First-principles data

Crystal & Symmetry & System & Method & Remark & Result \\
\hline
beta-Ga2O3 & C2/m & interstitial Ga, charge +2, spin 1/2, about Cs symmetry, nucleus: Ga with 4 O at 1.86 to 2.00 Å and 1 Ga at 2.49 Å, part of the defect, 2.49 Å from the atom with the most spin & HSE06 & this charge is never the stable one; the isotropic part lacks core polarization & principal ⁶⁹Ga hyperfine value (smallest in size) 871 MHz; principal ⁶⁹Ga hyperfine value (middle in size) 878 MHz; principal ⁶⁹Ga hyperfine value (largest in size) 1016 MHz \\
uncovered W(100) substrate & - & one impact of a neutral 25 eV He atom, incident along the normal, on a line that passes 0.46 Å from W at the top and 1.80 Å from W 1.5 Å below the top, slab at 0 K, at the moment of the greatest force on the projectile & RPBE on r2SCAN geometries & not checked against measurements; one trajectory, not a mean & potential energy (relative to the slab at rest and the projectile far away) 20.87 eV \\
inward diffusion of C at the Al-terminated RuAl(100) surface & - & 1.4 C atoms/nm², from its most stable site up to 2.15 Å deep to that 2.15 to 4.3 Å deep & r2SCAN+rVV10 + harmonic transition-state theory on rescaled rev-vdW-DF2 geometries and vibrations & not checked against measurements & log10 of the rate constant in s⁻¹ (200 °C) -2.9; log10 of the rate constant in s⁻¹ (300 °C) -0.1; log10 of the rate constant in s⁻¹ (400 °C) 1.9 \\
amorphous In-Zn oxide (In:Zn = 1:1) & - & O atom (bonded to 4 In; 3.31 Å from the defect) at interstitial H (charge -1; as a hydroxyl; nearest metals Zn at 2.7 Å, In at 2.7 Å, In at 2.8 Å, Zn at 2.8 Å and In at 3.0 Å) & LAK on r2SCAN geometries & such values missed their lab check; a learned potential made the glass; it may ionize in a larger cell; metals trap two of the electrons, and in HSE06 such forms are almost never as stable as charge +1; includes a lasting rearrangement of the glass & quadrupole coupling C_Q of ¹⁷O 1.75 MHz \\
cubic diamond (C) & - & V$_{\mathrm{C}}$-Ge$_{\mathrm{C}}$ associate, energetically preferred configuration in each charge state & DD-r2SCAN & - & relaxation volume (charge 0) 5.2 Å³; slope of the formation energy with tensile biaxial strain in the (001) plane (charge 0) -272 meV/%; slope of the formation energy with tensile strain under uniaxial stress along [110] (charge 0, minimum over orientations) -284 meV/%; slope of the formation energy with tensile strain under uniaxial stress along [110] (charge 0, maximum over orientations) 14 meV/% \\
the aqueous cleavage of the W-O bond of WO2(OH)-OWO2OH (a cluster model of WO3) by OH⁻ & - & 1 further explicit water, etchant at 1 mol/L, hydrolysis & ωB97M-V/C-PCM//B3LYP-D4 & this method missed its lab check; includes the metal's uptake of water; the metal may hold too few waters; with so few waters the separated reactants lie too high, so the etchant seems too reactive; forms with a further bridge, which can be much lower, were left out & Gibbs energy of the reactant complex relative to the separated reactants (25 °C) -133.2 kJ/mol; Gibbs energy of the transition state relative to the separated reactants (W-O breaks, 25 °C) -151.0 kJ/mol; Gibbs energy of the product complex relative to the separated reactants (25 °C) -144.7 kJ/mol \\
antiferroelectric orthorhombic (Pbca) Hf$_{0.5}$Zr$_{0.5}$O$_{2}$ doped with nitrogen at 3.12% of the anion sites and compensated by vacancies at 1.56% of the oxygen sites & - & cell and ions relaxed to zero stress, single Hf$_{16}$Zr$_{16}$O$_{61}$N$_{2}$ SQS cell & LDA & not checked against measurements & energy relative to the polar Pca21 phase -12.2 meV per formula unit \\
surface reaction HI(ads) → H(ads) + I(ads) on Al/Ni-terminated NiAl(110) & - & - & harmonic transition-state theory on rev-vdW-DF2 & this method missed its lab check on barriers; no saddle, as the path falls straight to the products & log10 of the forward rate constant in s⁻¹ (200 °C) 12.3; log10 of the forward rate constant in s⁻¹ (300 °C) 12.3; log10 of the forward rate constant in s⁻¹ (400 °C) 12.3; log10 of the backward rate constant in s⁻¹ (300 °C, per site at unit coverages) 0.3; log10 of the reaction probability per collision from the gas (300 °C) 0.0 \\